{"compound": "La5 N1 O2 S4", "space_group": "C2/m", "method": "r2SCAN meta-GGA", "volume [Å³ per atom]": 22.2}